When the gas-phase dissociation PH2(tBu) → PH(tBu) + H is calculated with r²SCAN-D4//ωB97X-D3(BJ) (remark: not checked against measurements), the bond dissociation energy at 0 K is 3.31 eV.

When ScSi (Cmcm) (stoichiometric crystal) is calculated with RPBE + transition-state theory with r²SCAN vibrations (remark: the same calculation in r2SCAN missed its lab check on diffusion in compounds; a lower path may exist), the Arrhenius activation energy at 300 °C of the net-transport (not tracer) diffusivity of whole formula units (along b) is 4.74 eV, the log10 of the net-transport (not tracer) diffusivity of whole formula units in cm²/s at 100 °C (along b) is -62.7, the log10 of the net-transport (not tracer) diffusivity of whole formula units in cm²/s at 300 °C (along b) is -40.3 and the log10 of the net-transport (not tracer) diffusivity of whole formula units in cm²/s at 400 °C (along b) is -34.1.

We ran rev-vdW-DF2//PBE0-D3(BJ) on the gas-phase reaction Al(iPr-amd)(CH3)2 → Al(iPr-amd)(CH3) + CH3 (iPr-amd: N,N'-diisopropylacetamidinate) (remark: not checked against measurements) and found that its reaction enthalpy at 298 K is 339.3 kJ/mol.

When the gas-phase dissociative ionization e⁻ + AlF3(OMe2) → AlF2(OMe2) + F⁺ + 2 e⁻ is calculated with CCSD(T)//ωB97X-D3(BJ) (remark: not checked against measurements), the thermochemical threshold energy at 0 K is 24.52 eV.

When an In atom (neighbours O at 2.07, 2.13, 2.15, 2.16, 2.24 and 2.37 Å; nearest metal Zn at 2.94 Å; 2.81 Å from the defect) at interstitial H (charge +1; as a hydroxyl; nearest metals In at 2.5 Å, In at 2.6 Å, In at 2.8 Å, Ga at 3.1 Å and In at 3.1 Å) in non-crystalline In–Ga–Zn oxide with [In]:[Ga]:[Zn] = 4:1:1 is calculated with DFT (r2SCAN) (remark: not checked against measurements; a learned potential made the glass; without the cell's charged background, about 0.2 eV higher per unit of positive charge; with the core hole its sign may differ), the initial-state In 1s binding-energy shift (relative to its element's mean in the defect-free film) is 0.17 eV and the initial-state In 1s binding-energy shift (relative to the same atom without the defect) is 0.46 eV.

When the gas-phase dissociative ionization e⁻ + SeCl(NEtMe) → SeCl + NEtMe⁺ (rearranged) + 2 e⁻ is calculated with CCSD(T)//ωB97X-D3(BJ) (remark: not checked against measurements), the thermochemical threshold energy at 0 K is 7.61 eV.

When gaseous CoH2F (name: fluorodihydridocobalt) is calculated with ωB97M-V//ωB97X-D3(BJ) (remark: a structure keeps a stray imaginary mode), the Co 3d share of the extra electron's orbital in the relaxed anion is 94 %, the F 2p share of the extra electron's orbital in the relaxed anion is 5 % and the root-mean-square radius of the extra electron's orbital in the relaxed anion is 0.8 Å.

We ran CCSD(T)//ωB97X-D3(BJ) on the ligand redistribution VOCl<sub>3</sub>(g) + BH<sub>3</sub>(g) → VH(O)Cl<sub>2</sub>(g) + BH<sub>2</sub>Cl(g) (remark: not checked against measurements; its basis overbinds saddles with such heavy atoms, so the barrier is probably too low) and found that its transition-state enthalpy at 298 K (relative to the separated reactants, singlet path, step 1 of 2) is -12.4 kJ/mol.